Calculated properties

Task: estimate the r2SCAN+rVV10 result for the band of the Ge-H stretch of GeH2 bonded to two Si (the lower in wavenumber of 2 such; one mode per cell) at the reacting site before the step Cl* + H* → HCl(g) (with one atom from each of two neighbouring top atoms that aren't dimerised (GeH-Cl and GeH-H); each site atom also has an outer H) on Si (001) (2×1 phase, H-capped elsewhere) (slab model with a cell area of 2.4 nm²).
Answer: harmonic vibrational wavenumber ν̃ 2082 cm^-1, anharmonic wavenumber estimated from a Morse potential 2003 cm^-1 and harmonic frequency with H replaced by D 1481 cm^-1

Task: estimate the r2SCAN+rVV10 result for the band of the rock of CH3 bonded to C (mixed with the C-C stretch of CH2 bonded to C and Si; skeletal bend at Si bonded to C, two Cl and O; the lower in wavenumber of 2 such; one mode per cell) at the reacting site after the step O-H* + Si(nPr)Cl3 → O-Si(nPr)Cl2* + HCl on α-cristobalite SiO2(101) with 4.9 single silanols per nm² (1.6 nm² cell) (remark: such values missed their lab check in r2SCAN+rVV10; the product may have lower forms).
Answer: harmonic vibrational wavenumber ν̃ 912 cm^-1 and harmonic frequency with H replaced by D 723 cm^-1

Q: What does PBEsol at r2SCAN's lattice give for As-site C in CuAu-type In<sub>0.5</sub>Ga<sub>0.5</sub>As (In and Ga in alternate (001) planes (the real alloy is mostly random), charge -1, C2v symmetry, local vibrational mode: the highest of 3)?
A: The harmonic mode frequency ω (64-site supercell, Brillouin zone sampled at one point) is 557 cm^-1.

Q: What does PBEsol at r2SCAN's lattice give for Si-site C adjacent to a N-site vacancy in β-silicon nitride [#176] (charge +1, Cs symmetry, local vibrational mode: the 2nd highest of 2)?
A: The ω<sub>harm</sub> is 1226 cm^-1.

Task: estimate the PBEsol result for the band of the bend of OH bonded to two Hf (the higher in wavenumber of 2 such; one mode per cell) at the reacting site before the step O-H* + SiMe3Cl → O-SiMe3* + HCl on hydroxylated (-111) surface of monoclinic HfO<sub>2</sub> with 2.3 terminal OH/nm² and 2.3 bridging OH/nm² (slab model with a cell area of 1.3 nm²) (remark: such values missed their lab check in r2SCAN+rVV10).
Answer: harmonic vibrational wavenumber ν̃ 1147 cm^-1

Q: What does HSE06 at r2SCAN's lattice give for Si-site vanadium adjacent to a H interstitial in 4H-silicon carbide (4H polytype, charge +2, C3v symmetry, local vibrational mode: the only one found about its light atoms, mainly a stretch of C-H) (remark: further local modes may be missing)?
A: The ω<sub>harm</sub> is 3160 cm^-1.

Task: estimate the HSE06 at r2SCAN's lattice result for a H interstitial in boron nitride [#216] (charge -1, C3v symmetry, local vibrational mode: the highest of 2, mainly a stretch of B-H) (remark: rough, as the stretch pulls hard on its neighbours).
Answer: ω<sub>harm</sub> 2705 cm^-1

Q: What does HSE06-D3(BJ) give for the band of the symmetric C-H stretch of CH3 bonded to Si (3 modes per cell) at the reacting site after the step O-H* + SiMe3Cl → O-SiMe3* + HCl on hydroxylated (0001) surface of α-Al<sub>2</sub>O<sub>3</sub> at a bridging OH coverage of 15.3 nm⁻² (slab model with a cell area of 1.4 nm²) (remark: such values missed their lab check in r2SCAN+rVV10; the product may have lower forms)?
A: The intensity-weighted band center in the harmonic approximation is 3034 cm^-1.